Simulation summary

Formula  System  Method  Remark  Adsorption energy ΔE_ads (exothermic negative) [eV]  ΔΔE_ads vs. clean surface (positive = weaker binding) [eV]
CH3OH(ads) on CH2CHCH2-precovered Mo(321) with a CH2CHCH2 areal density of 2.7 × 10^14 cm⁻²  A = 1.11 nm²  rev-vdW-DF2  this method missed its lab check on clean surfaces  -0.74  0.30